We ran PBEsol on ScGa$_2$AlO$_6$ [R3] (biaxially strained by -2.25% in the (0001) plane, cell otherwise fixed) (remark: without LO-TO splitting) and found that its highest-frequency Γ mode without LO–TO splitting is 722 cm^-1. When Na$_2$HgCl$_3$ [P$\bar{3}$m1] is calculated with PBEsol, the mass density is 4.154 g/cm^3, the average nearest-neighbor distance ⟨d$_{NN}$⟩ is 2.837 angstrom, the cell length a is 4.025 angstrom, the lattice constant c is 10.06 angstrom and the Hg-site bond length averaged over the 6 nearest neighbours is 2.976 angstrom. When SbAlO$_3$ [P4mm] (pressure: 1 GPa) is calculated with rev-vdW-DF2, the hole eff. mass (directional harmonic avg.) is 0.441 m_e. We ran LDA on Ga$_2$B$_2$N$_3$As [P$\bar{6}$m2] and found that its ΔE$_f$ is 0.13 eV/atom. We ran PET-MAD-S 1.6 (machine-learned potential) on ordered CdSnS$_{0.5}$Se$_{1.5}$ [R3m] (-1% (10$\bar{1}$0) biaxial strain) and found that its volume per atom is 24.2 Å^3/atom. We ran PET-OMat-S (machine-learned potential) on FeMnNi [Fmm2] (under uniaxial strain of +2% in the [100] direction) (remark: doubtful: it relaxed to a cell whose proportions differ from the given one's by over 8%) and found that its E$_{strain}$ is 0.966 meV/atom and its uniaxial stress (+ tensile, − compressive) is 1.489 GPa. When ordered CsPbBr$_{1.5}$I$_{1.5}$ [Pmmm] (pressure: 0.5 GPa) is calculated with SevenNet-0 (machine-learned potential), the volume per atom is 46.7 Å^3/atom. When a two-dimensional structure of VS$_2$ (vanadium disulfide) (in-plane strain: +2.4%, biaxial) is calculated with PBEsol (remark: doubtful), the average DOS within approximately ±0.2 eV of the Fermi level is 0.726 states/eV per atom, the largest local magnetic moment (spin contribution) is 0.231 Bohr magnetons and the E$_{strain}$ is 10.58 meV/atom. We ran r²SCAN on ordered Sn$_{0.2}$Si$_{0.8}$C [R3m] (pressure: 6 GPa) and found that its volume per atom is 11.1 Å^3/atom. When a two-dimensional structure of ZrTe$_2$ (zirconium ditelluride) is calculated with PBE, the E$_{vac}$ − E$_F$ is 4.86 eV. When In$_2$GeSiO$_7$ [Cm] (-1.5% (100) biaxial strain) is calculated with HSE06@PBE, the calculated electronic band gap is 4.04 eV. We ran PW91 on SnW$_3$O$_8$ [R$\bar{3}$] and found that its average DOS within approximately ±0.4 eV of the Fermi level is 0.467 states/eV per atom.